Simulation summary

I4Zr [P2/c]; rev-vdW-DF2; theoretical E_gap: 1.71 eV
CuPtSn2 [P-3m1]; PBEsol+SOC; N(E) within ~0.2 eV of E_F: 0.401 states/eV per atom; Fermi velocity averaged over the Fermi surface: 8.489 10⁵ m/s